First-principles data

formula, space group, system, theory, calculated energy band gap [eV]
L12 Co3Nb, -, uniaxially strained by +1.6% along [001], r²SCAN, 0.00
CoIrScB2, I-4m2, -, r²SCAN, 0.00
fluorite-type Sn2Pt, -, -0.75% isotropic strain within the (111) plane, HSE06, 0.00
Cu3Pd4Ge, I4/mmm, +2.4% isotropic strain within the (001) plane, LDA, 0.00
HfPtNi2Al4, R3m, on the lattice of TiPtNi2Al4, HSE06, 0.00
W4Nb2TaNi, C2/m, -, HSE06, 0.00
TiNb2Ru4Al, R-3m, R-3m order with 50% unlike pairs, PBEsol, 0.00
Bi2TeO6, Cmce, -1% isotropic strain within the (100) plane, GAM, 1.50
Ta2AgNaN4, P1, -, HSE06, 2.76
NiAg2, P-3m1, with the lattice vectors of Pt2Ni, vdW-DF2, 0.00
Pr5P4S, Immm, -, PBEsol, 0.00
SbSe2, C2/m, "+2% (001) biaxial strain, out-of-plane dimension fixed", MS1, 0.96
Cr4SiN3, P6_3/mmc, with the lattice vectors of Cr4AlN3, r²SCAN, 0.00
Pb4Sn3Se7, R3m, -, HSE06, 0.28
GeTeSe, P-3m1, -, HSE06, 0.00
calcium metavanadate, C2/m, -, PBEsol, 2.79